Computed values

1. K2PdBr4F2 (C2/m): r2SCAN+rVV10 per-atom electron population of the occupied F(2p) states 5.6, centroid of the occupied F 2p PDOS (E_VBM = 0) -3.25 eV
2. BaScGe (P4/nmm): r2SCAN+rVV10 per-atom electron population of the occupied Ba(5p) states 6.0, barycentre of the filled part of the Ba 5p band referenced to the Fermi energy -14.40 eV, per-atom electron population of the occupied Sc(3d) states 1.8, barycentre of the filled part of the Sc 3d band referenced to the Fermi energy -1.76 eV, per-atom electron population of the occupied Ge(4s) states 1.5, barycentre of the filled part of the Ge 4s band referenced to the Fermi energy -8.42 eV
3. CaCu3Pt4O12 (Im-3): DFT (r2SCAN) per-atom electron population of the occupied Cu(3d) states 9.2, centroid of the occupied Cu 3d PDOS (E_VBM = 0) -2.50 eV, per-atom electron population of the occupied Pt(5d) states 7.6, centroid of the occupied Pt 5d PDOS (E_VBM = 0) -4.24 eV, per-atom electron population of the occupied O(2p) states 5.0, centroid of the occupied O 2p PDOS (E_VBM = 0) -4.24 eV
4. C22H34Al2N2 (P-1): r2SCAN+rVV10 per-atom electron population of the occupied N(2p) states 3.5, centroid of the occupied N 2p PDOS (E_VBM = 0) -4.65 eV, per-atom electron population of the occupied H(1s) states 0.8, centroid of the occupied H 1s PDOS (E_VBM = 0) -5.55 eV, per-atom electron population of the occupied Al(3p) states 1.3, centroid of the occupied Al 3p PDOS (E_VBM = 0) -3.05 eV
5. CaLaCu2 (P2_1/m): DFT (r2SCAN) per-atom electron population of the occupied La(5d) states 2.7, barycentre of the filled part of the La 5d band referenced to the Fermi energy -1.73 eV, per-atom electron population of the occupied La(4f) states 0.1, barycentre of the filled part of the La 4f band referenced to the Fermi energy -1.76 eV, per-atom electron population of the occupied Cu(3d) states 9.7, barycentre of the filled part of the Cu 3d band referenced to the Fermi energy -3.17 eV
6. La6BiAs2S3 (C2/m): r2SCAN+rVV10 per-atom electron population of the occupied La(5d) states 2.0, per-atom electron population of the occupied La(4f) states 0.2, barycentre of the filled part of the La 4f band referenced to the Fermi energy -2.24 eV, per-atom electron population of the occupied Bi(6s) states 1.5, barycentre of the filled part of the Bi 6s band referenced to the Fermi energy -10.75 eV, per-atom electron population of the occupied Bi(6p) states 3.6
7. La5Ag2Bi (I4/mcm): DFT (r2SCAN) per-atom electron population of the occupied Bi(6s) states 1.6, barycentre of the filled part of the Bi 6s band referenced to the Fermi energy -10.97 eV, per-atom electron population of the occupied Bi(6p) states 3.6, barycentre of the filled part of the Bi 6p band referenced to the Fermi energy -2.60 eV
8. struvite-type NH4NiPO4·6H2O: r2SCAN+U+rVV10 per-atom electron population of the occupied N(2p) states 4.2, centroid of the occupied N 2p PDOS (E_VBM = 0) -7.14 eV, per-atom electron population of the occupied H(1s) states 0.4, centroid of the occupied H 1s PDOS (E_VBM = 0) -7.09 eV, per-atom electron population of the occupied Ni(3d) states 8.2, centroid of the occupied Ni 3d PDOS (E_VBM = 0) -1.93 eV